Computed values

According to HSEsol, defect chalcopyrite Al₂HgS₄ has an enthalpy of formation of -0.97 eV atom⁻¹.

According to r2SCAN, TiVO₄ (titanium vanadium oxide) in Cmmm, #65 has an enthalpy of formation of -2.94 eV atom⁻¹.

At the PBE level, CsK₂As (cesium potassium arsenide) in P4/mmm, #123 shows an enthalpy of formation of -0.21 eV atom⁻¹.

According to r2SCAN, MnFeB (manganese iron boride) in Ima2, #46 has an enthalpy of formation of -0.23 eV atom⁻¹.

At the r2SCAN level, Cr₂TaO₆ (chromium tantalum oxide) in P4₂/mnm, #136 shows an enthalpy of formation of -2.61 eV atom⁻¹.

According to r²SCAN+rVV10, Mg3TeSeS in P63mc has an enthalpy of formation of -1.33 eV atom⁻¹.

According to r2SCAN, NaSiBO₄ in Pna2₁, #33 (nonmagnetic calculation) has an enthalpy of formation of -2.70 eV atom⁻¹.

According to r2SCAN, PbNi3Mn4O12 in Im-3 has an enthalpy of formation of -1.61 eV atom⁻¹.

At the r²SCAN+rVV10 level, PbPdCl6 in R-3m shows an enthalpy of formation of -0.87 eV atom⁻¹.

At the r2SCAN level, intermetallic Y₂Pt₂In in C2/c, #15 (nonmagnetic calculation) shows an enthalpy of formation of -1.14 eV atom⁻¹.

According to PBEsol, CoB in Pnma has an enthalpy of formation of -0.48 eV atom⁻¹.

At the r²SCAN+rVV10 level, TlSrBr₃ (thallium strontium bromide) in Cmcm, #63 shows an enthalpy of formation of -1.82 eV atom⁻¹.